Computed values

crystal & system & method & remark & thermochemical threshold energy at 0 K [eV] \\
\hline
the gas-phase dissociative electron attachment e⁻ + W(NtBu)(NMe2)2 → W(NtBu)(NMe2)⁻ + NMe2 & - & PBE0-D3(BJ)//ωB97X-D3(BJ) & not checked against measurements; a ground state's spin is unsure & 2.98 \\
the gas-phase dissociative ionization e⁻ + Co(SiCl3)(CO)4 → Co(SiCl3)(CO)3⁺ + CO + 2 e⁻ & - & PBE0-D3(BJ)//ωB97X-D3(BJ) & not checked against measurements; the double hybrid and the other functionals disagree & 9.09 \\
the gas-phase dissociative ionization e⁻ + GeF3Br → GeF3 + Br⁺ + 2 e⁻ & - & ωB97M-V//ωB97X-D3(BJ) & not checked against measurements & 15.00 \\
gas-phase dissociative ionization e⁻ + Ru(C4H6)(CO) → Ru(CO) + 1,3-C4H6⁺ + 2 e⁻ & ligand: butadiene & B2GP-PLYP-D3(BJ)//ωB97X-D3(BJ) & not checked against measurements & 11.64 \\
gas-phase dissociative ionization e⁻ + GeH3(NMe2) → GeH3 + NMe2⁺ + 2 e⁻ & - & r2SCAN-D4//ωB97X-D3(BJ) & not checked against measurements; a ground state's spin is unsure; the ion is taken intact, though it has a lower isomer & 11.33 \\
gas-phase dissociative ionization e⁻ + PH2Ph → PHPh + H⁺ + 2 e⁻ & - & CCSD(T)//ωB97X-D3(BJ) & not checked against measurements & 16.85 \\
gas-phase DEA reaction SiH3Br + e⁻ → SiH3 + Br⁻ & - & PBE0-D3(BJ)//ωB97X-D3(BJ) & not checked against measurements & 0.59 \\
the gas-phase dissociative electron attachment e⁻ + CaO → Ca + O⁻ & - & CCSD(T)//ωB97X-D3(BJ) & not checked against measurements & 2.55 \\
gas-phase ion-pair formation e⁻ + SiF3(OMe) → SiF3⁻ + OCH3⁺ (rearranged) + e⁻ & - & B2GP-PLYP-D3(BJ)//ωB97X-D3(BJ) & not checked against measurements & 10.24 \\
AsO2⁻ formation by electron attachment to gas-phase AsO2Cl with loss of a neutral chlorine atom & - & PBE0-D3(BJ)//ωB97X-D3(BJ) & not checked against measurements & -0.77 \\
SiCl2Br⁻ formation by electron attachment to gas-phase SiCl2BrI with loss of a neutral iodine atom & - & CCSD(T)//ωB97X-D3(BJ) & not checked against measurements & 0.02 \\
gas-phase dissociative ionization e⁻ + Al(acac)2 → Al(acac) + acac⁺ (rearranged) + 2 e⁻ & acac: acetylacetonato & B2GP-PLYP-D3(BJ)//ωB97X-D3(BJ) & not checked against measurements & 13.12 \\